Relaxed structures from a DFT study of CH3F adsorbed on Ir(100)

They can include metastable forms and reference structures, such as a clean host or a free molecule. Learned potentials proposed many of the starting structures, and made any amorphous part.

A slab (CFH3Ir80), relaxed in rev-vdW-DF2 with the first 48 atoms held:
85
Lattice="10.9144 0 0 0 10.9144 0 0 0 25" pbc="T T F"
Ir 0 0 6
Ir 2.729 0 6
Ir 5.457 0 6
Ir 8.186 0 6
Ir 0 2.729 6
Ir 2.729 2.729 6
Ir 5.457 2.729 6
Ir 8.186 2.729 6
Ir 0 5.457 6
Ir 2.729 5.457 6
Ir 5.457 5.457 6
Ir 8.186 5.457 6
Ir 0 8.186 6
Ir 2.729 8.186 6
Ir 5.457 8.186 6
Ir 8.186 8.186 6
Ir 1.364 1.364 7.929
Ir 4.093 1.364 7.929
Ir 6.822 1.364 7.929
Ir 9.55 1.364 7.929
Ir 1.364 4.093 7.929
Ir 4.093 4.093 7.929
Ir 6.822 4.093 7.929
Ir 9.55 4.093 7.929
Ir 1.364 6.822 7.929
Ir 4.093 6.822 7.929
Ir 6.822 6.822 7.929
Ir 9.55 6.822 7.929
Ir 1.364 9.55 7.929
Ir 4.093 9.55 7.929
Ir 6.822 9.55 7.929
Ir 9.55 9.55 7.929
Ir 0 0 9.859
Ir 2.729 0 9.859
Ir 5.457 0 9.859
Ir 8.186 0 9.859
Ir 0 2.729 9.859
Ir 2.729 2.729 9.859
Ir 5.457 2.729 9.859
Ir 8.186 2.729 9.859
Ir 0 5.457 9.859
Ir 2.729 5.457 9.859
Ir 5.457 5.457 9.859
Ir 8.186 5.457 9.859
Ir 0 8.186 9.859
Ir 2.729 8.186 9.859
Ir 5.457 8.186 9.859
Ir 8.186 8.186 9.859
Ir 1.363 1.364 11.818
Ir 4.095 1.364 11.818
Ir 6.822 1.363 11.82
Ir 9.549 1.364 11.821
Ir 1.367 4.096 11.823
Ir 4.09 4.096 11.822
Ir 6.822 4.091 11.818
Ir 9.551 4.092 11.819
Ir 1.367 6.819 11.823
Ir 4.09 6.819 11.823
Ir 6.822 6.823 11.818
Ir 9.55 6.823 11.819
Ir 1.363 9.55 11.819
Ir 4.094 9.55 11.819
Ir 6.822 9.551 11.821
Ir 9.549 9.551 11.82
Ir 0 0 13.64
Ir 2.729 0.001 13.638
Ir 5.457 0 13.641
Ir 8.186 0 13.64
Ir 0.002 2.73 13.641
Ir 2.729 2.721 13.637
Ir 5.456 2.73 13.64
Ir 8.186 2.729 13.641
Ir 5.465 5.457 13.636
Ir 8.185 5.457 13.638
Ir 10.906 5.457 13.639
Ir 0.001 8.185 13.641
Ir 2.729 8.194 13.639
Ir 5.456 8.184 13.641
Ir 8.186 8.186 13.64
Ir 2.729 5.457 13.662
F 2.707 5.493 16.344
H 4.649 4.98 16.719
H 3.446 3.635 16.769
C 3.64 4.683 17.035
H 3.491 4.857 18.108

A slab (CFH3Ir80), relaxed in rev-vdW-DF2 with the first 48 atoms held:
85
Lattice="10.9144 0 0 0 10.9144 0 0 0 25" pbc="T T F"
Ir 0 0 6
Ir 2.729 0 6
Ir 5.457 0 6
Ir 8.186 0 6
Ir 0 2.729 6
Ir 2.729 2.729 6
Ir 5.457 2.729 6
Ir 8.186 2.729 6
Ir 0 5.457 6
Ir 2.729 5.457 6
Ir 5.457 5.457 6
Ir 8.186 5.457 6
Ir 0 8.186 6
Ir 2.729 8.186 6
Ir 5.457 8.186 6
Ir 8.186 8.186 6
Ir 1.364 1.364 7.929
Ir 4.093 1.364 7.929
Ir 6.822 1.364 7.929
Ir 9.55 1.364 7.929
Ir 1.364 4.093 7.929
Ir 4.093 4.093 7.929
Ir 6.822 4.093 7.929
Ir 9.55 4.093 7.929
Ir 1.364 6.822 7.929
Ir 4.093 6.822 7.929
Ir 6.822 6.822 7.929
Ir 9.55 6.822 7.929
Ir 1.364 9.55 7.929
Ir 4.093 9.55 7.929
Ir 6.822 9.55 7.929
Ir 9.55 9.55 7.929
Ir 0 0 9.859
Ir 2.729 0 9.859
Ir 5.457 0 9.859
Ir 8.186 0 9.859
Ir 0 2.729 9.859
Ir 2.729 2.729 9.859
Ir 5.457 2.729 9.859
Ir 8.186 2.729 9.859
Ir 0 5.457 9.859
Ir 2.729 5.457 9.859
Ir 5.457 5.457 9.859
Ir 8.186 5.457 9.859
Ir 0 8.186 9.859
Ir 2.729 8.186 9.859
Ir 5.457 8.186 9.859
Ir 8.186 8.186 9.859
Ir 1.363 1.364 11.821
Ir 4.091 1.364 11.818
Ir 6.823 1.364 11.818
Ir 9.551 1.363 11.821
Ir 1.365 4.092 11.819
Ir 4.096 4.096 11.823
Ir 6.819 4.096 11.822
Ir 9.551 4.091 11.818
Ir 1.365 6.823 11.819
Ir 4.095 6.819 11.823
Ir 6.818 6.819 11.823
Ir 9.55 6.823 11.818
Ir 4.092 9.55 11.819
Ir 6.823 9.55 11.819
Ir 1.363 9.551 11.821
Ir 9.551 9.551 11.821
Ir 0 0 13.64
Ir 2.729 0 13.64
Ir 5.457 0.001 13.638
Ir 8.186 0 13.641
Ir -0.001 2.729 13.641
Ir 2.73 2.73 13.641
Ir 5.458 2.721 13.637
Ir 8.184 2.73 13.64
Ir -0.001 5.457 13.638
Ir 2.721 5.457 13.639
Ir 8.194 5.458 13.636
Ir 0 8.185 13.641
Ir 2.73 8.185 13.641
Ir 5.457 8.194 13.639
Ir 8.185 8.184 13.64
Ir 5.457 5.456 13.662
F 5.474 5.506 16.357
H 7.5 5.502 16.63
H 6.662 3.916 16.839
C 6.609 4.995 17.03
H 6.479 5.208 18.098

A slab (CFH3Ir80), relaxed in rev-vdW-DF2 with the first 48 atoms held:
85
Lattice="10.9144 0 0 0 10.9144 0 0 0 25" pbc="T T F"
Ir 0 0 6
Ir 2.729 0 6
Ir 5.457 0 6
Ir 8.186 0 6
Ir 0 2.729 6
Ir 2.729 2.729 6
Ir 5.457 2.729 6
Ir 8.186 2.729 6
Ir 0 5.457 6
Ir 2.729 5.457 6
Ir 5.457 5.457 6
Ir 8.186 5.457 6
Ir 0 8.186 6
Ir 2.729 8.186 6
Ir 5.457 8.186 6
Ir 8.186 8.186 6
Ir 1.364 1.364 7.929
Ir 4.093 1.364 7.929
Ir 6.822 1.364 7.929
Ir 9.55 1.364 7.929
Ir 1.364 4.093 7.929
Ir 4.093 4.093 7.929
Ir 6.822 4.093 7.929
Ir 9.55 4.093 7.929
Ir 1.364 6.822 7.929
Ir 4.093 6.822 7.929
Ir 6.822 6.822 7.929
Ir 9.55 6.822 7.929
Ir 1.364 9.55 7.929
Ir 4.093 9.55 7.929
Ir 6.822 9.55 7.929
Ir 9.55 9.55 7.929
Ir 0 0 9.859
Ir 2.729 0 9.859
Ir 5.457 0 9.859
Ir 8.186 0 9.859
Ir 0 2.729 9.859
Ir 2.729 2.729 9.859
Ir 5.457 2.729 9.859
Ir 8.186 2.729 9.859
Ir 0 5.457 9.859
Ir 2.729 5.457 9.859
Ir 5.457 5.457 9.859
Ir 8.186 5.457 9.859
Ir 0 8.186 9.859
Ir 2.729 8.186 9.859
Ir 5.457 8.186 9.859
Ir 8.186 8.186 9.859
Ir 1.367 1.362 11.823
Ir 4.09 1.362 11.823
Ir 6.822 1.366 11.818
Ir 9.551 1.365 11.819
Ir 1.363 4.093 11.819
Ir 4.094 4.093 11.819
Ir 6.822 4.094 11.821
Ir 9.549 4.094 11.82
Ir 1.363 6.821 11.818
Ir 4.095 6.821 11.818
Ir 6.823 6.821 11.82
Ir 9.549 6.821 11.821
Ir 6.822 9.549 11.818
Ir 9.551 9.549 11.819
Ir 1.367 9.553 11.823
Ir 4.09 9.553 11.822
Ir 5.465 -0.001 13.636
Ir 8.185 0 13.638
Ir 10.907 0 13.639
Ir 0.001 2.728 13.641
Ir 2.729 2.736 13.639
Ir 5.456 2.727 13.641
Ir 8.186 2.728 13.64
Ir 0 5.457 13.641
Ir 2.729 5.458 13.638
Ir 5.457 5.457 13.641
Ir 8.186 5.457 13.64
Ir 0.002 8.187 13.641
Ir 2.728 8.178 13.636
Ir 5.456 8.188 13.64
Ir 8.186 8.186 13.641
Ir 2.729 0 13.662
F 2.714 0.013 16.353
H 3.008 8.932 16.686
H 4.476 9.98 16.77
C 3.411 9.897 17.027
H 3.247 10.039 18.102

A slab (CFH3Ir80), relaxed in rev-vdW-DF2 with the first 48 atoms held:
85
Lattice="10.9144 0 0 0 10.9144 0 0 0 25" pbc="T T F"
Ir 0 0 6
Ir 2.729 0 6
Ir 5.457 0 6
Ir 8.186 0 6
Ir 0 2.729 6
Ir 2.729 2.729 6
Ir 5.457 2.729 6
Ir 8.186 2.729 6
Ir 0 5.457 6
Ir 2.729 5.457 6
Ir 5.457 5.457 6
Ir 8.186 5.457 6
Ir 0 8.186 6
Ir 2.729 8.186 6
Ir 5.457 8.186 6
Ir 8.186 8.186 6
Ir 1.364 1.364 7.929
Ir 4.093 1.364 7.929
Ir 6.822 1.364 7.929
Ir 9.55 1.364 7.929
Ir 1.364 4.093 7.929
Ir 4.093 4.093 7.929
Ir 6.822 4.093 7.929
Ir 9.55 4.093 7.929
Ir 1.364 6.822 7.929
Ir 4.093 6.822 7.929
Ir 6.822 6.822 7.929
Ir 9.55 6.822 7.929
Ir 1.364 9.55 7.929
Ir 4.093 9.55 7.929
Ir 6.822 9.55 7.929
Ir 9.55 9.55 7.929
Ir 0 0 9.859
Ir 2.729 0 9.859
Ir 5.457 0 9.859
Ir 8.186 0 9.859
Ir 0 2.729 9.859
Ir 2.729 2.729 9.859
Ir 5.457 2.729 9.859
Ir 8.186 2.729 9.859
Ir 0 5.457 9.859
Ir 2.729 5.457 9.859
Ir 5.457 5.457 9.859
Ir 8.186 5.457 9.859
Ir 0 8.186 9.859
Ir 2.729 8.186 9.859
Ir 5.457 8.186 9.859
Ir 8.186 8.186 9.859
Ir 1.363 1.364 11.818
Ir 4.095 1.365 11.818
Ir 6.822 1.365 11.82
Ir 9.549 1.365 11.821
Ir 1.363 4.093 11.819
Ir 4.094 4.093 11.819
Ir 6.822 4.092 11.821
Ir 9.549 4.092 11.821
Ir 1.366 6.824 11.823
Ir 4.09 6.824 11.823
Ir 6.822 6.82 11.818
Ir 9.55 6.821 11.819
Ir 1.367 9.547 11.823
Ir 4.09 9.547 11.822
Ir 6.822 9.552 11.818
Ir 9.55 9.551 11.819
Ir 2.728 0.008 13.636
Ir 8.186 0 13.641
Ir 0 2.728 13.64
Ir 2.729 2.728 13.638
Ir 5.457 2.728 13.641
Ir 8.186 2.729 13.64
Ir 2.729 5.449 13.639
Ir 0.001 5.458 13.641
Ir 5.456 5.459 13.641
Ir 8.186 5.457 13.64
Ir 5.465 8.186 13.637
Ir 8.185 8.186 13.638
Ir 10.906 8.186 13.639
Ir 0.002 10.913 13.641
Ir 5.456 10.913 13.64
Ir 2.729 8.186 13.662
F 2.687 8.163 16.348
H 3.033 10.148 16.689
H 4.47 9.06 16.784
C 3.406 9.173 17.032
H 3.228 9.032 18.105

A slab (CFH3Ir80), relaxed in rev-vdW-DF2 with the first 48 atoms held:
85
Lattice="10.9144 0 0 0 10.9144 0 0 0 25" pbc="T T F"
Ir 0 0 6
Ir 2.729 0 6
Ir 5.457 0 6
Ir 8.186 0 6
Ir 0 2.729 6
Ir 2.729 2.729 6
Ir 5.457 2.729 6
Ir 8.186 2.729 6
Ir 0 5.457 6
Ir 2.729 5.457 6
Ir 5.457 5.457 6
Ir 8.186 5.457 6
Ir 0 8.186 6
Ir 2.729 8.186 6
Ir 5.457 8.186 6
Ir 8.186 8.186 6
Ir 1.364 1.364 7.929
Ir 4.093 1.364 7.929
Ir 6.822 1.364 7.929
Ir 9.55 1.364 7.929
Ir 1.364 4.093 7.929
Ir 4.093 4.093 7.929
Ir 6.822 4.093 7.929
Ir 9.55 4.093 7.929
Ir 1.364 6.822 7.929
Ir 4.093 6.822 7.929
Ir 6.822 6.822 7.929
Ir 9.55 6.822 7.929
Ir 1.364 9.55 7.929
Ir 4.093 9.55 7.929
Ir 6.822 9.55 7.929
Ir 9.55 9.55 7.929
Ir 0 0 9.859
Ir 2.729 0 9.859
Ir 5.457 0 9.859
Ir 8.186 0 9.859
Ir 0 2.729 9.859
Ir 2.729 2.729 9.859
Ir 5.457 2.729 9.859
Ir 8.186 2.729 9.859
Ir 0 5.457 9.859
Ir 2.729 5.457 9.859
Ir 5.457 5.457 9.859
Ir 8.186 5.457 9.859
Ir 0 8.186 9.859
Ir 2.729 8.186 9.859
Ir 5.457 8.186 9.859
Ir 8.186 8.186 9.859
Ir 1.367 1.367 11.822
Ir 4.09 1.368 11.823
Ir 6.821 1.363 11.819
Ir 9.55 1.363 11.818
Ir 1.367 4.09 11.823
Ir 4.091 4.091 11.823
Ir 6.821 4.094 11.819
Ir 9.55 4.095 11.818
Ir 1.363 6.821 11.819
Ir 4.094 6.821 11.819
Ir 6.822 6.822 11.821
Ir 9.55 6.822 11.821
Ir 1.363 9.55 11.818
Ir 4.095 9.55 11.818
Ir 6.822 9.55 11.821
Ir 9.549 9.549 11.82
Ir 0.001 0.002 13.64
Ir 5.455 0.001 13.641
Ir 8.186 0 13.641
Ir 5.465 2.729 13.639
Ir 8.187 2.729 13.638
Ir 10.907 2.728 13.637
Ir 0.001 5.455 13.641
Ir 2.729 5.465 13.639
Ir 5.456 5.456 13.641
Ir 8.186 5.457 13.64
Ir 0 8.186 13.641
Ir 2.729 8.187 13.638
Ir 5.457 8.186 13.64
Ir 8.186 8.186 13.64
Ir 2.729 10.906 13.636
Ir 2.728 2.729 13.662
F 2.764 2.729 16.352
H 2.503 0.729 16.679
H 1.022 1.754 16.786
C 2.091 1.685 17.029
H 2.267 1.825 18.103
